YGa3Ge [P-1] by r2SCAN -> heat of formation -0.5 eV atom⁻¹
ScAlO3 perovskite [Pnma] by r2SCAN -> heat of formation -3.4 eV atom⁻¹
Li2Fe2Ru2O9 [Pbcn], (100) surface by r2SCAN -> surface energy per unit area 1.1 J/m2
SrBiMnFeO6 [R3] by r2SCAN+U -> calculated band gap E_g 1.5 eV